First-principles data

1. α-quartz SiO2(0001) with 9.7 geminal silanols per nm² after addition of 0.7 HF per nm², recoil ejection of SiF(OH) from the surface, kick along the outward normal to the group SiF(OH) as a whole, which has 2 Si-O bonds to the surface and whose Si lies 3.17 Å below the highest atom, 1.44 nm² cell at 0 K: r2SCAN+rVV10 on r2SCAN geometries (remark: not checked against measurements) frozen-geometry removal energy E_rem of neutral SiF(OH) 11.44 eV
2. initially bare Si(100), with buckled dimers (p(2×2)), then modified (added F: 5.1 per nm²), recoil ejection of SiF from the surface, kick along the outward normal to the group SiF as a whole, which has 3 Si-Si bonds to the surface and whose Si lies 1.51 Å below the highest atom, 1.18 nm² cell at 0 K: PBEsol on r2SCAN geometries (remark: the same calculation in r2SCAN missed its lab check on differences between elements' cohesive energies) frozen-geometry removal energy E_rem of neutral SiF 6.02 eV